Simulation summary

When an unsupported w-AlN(10-10) film (P6_3mc, 6 cation layers) (dopants in the second cation layer: 1 Lu for Al in a bare 3×2 cell of 92 Å²) is calculated with one-shot HSE06 on r2SCAN+rVV10 orbitals and geometries (remark: the same calculation in r2SCAN+rVV10 missed its lab check), the segregation energy of Lu from the film's middle, negative if favorable is -0.244 eV per Lu.